GeLiO5Ta in #15 | r²SCAN | formation energy per atom: -2.52 eV per atom